First-principles data

Q: What does r2SCAN+rVV10 give for an unsupported 6-cation-layer slab model of the (111) surface of cubic fluorite CeO2 (Fm-3m) (1 Zr (on Ce) per 102 Å² 1×2 cell, clean faces, dopants in the first cation layer) (remark: this method missed its lab check)?
A: The segregation energy from the film's middle (negative if favorable) is 0.147 eV per Zr.